When Hf1 O4 Sn1 (Cmmm, orthorhombic) (superlattice, 1/1 stacking) is calculated with PET-OMat-S (machine-learned potential), the average volume per atom is 12.7 Å3/atom.
We ran r2SCAN meta-GGA on Co1 Nb1 P1 (P-62m, hexagonal) and found that its average volume per atom is 12.7 Å3/atom.